Computed values

When V5GeB2 (I4/mcm) is calculated with DFT-r2SCAN, the bulk elastic modulus is 230 GPa.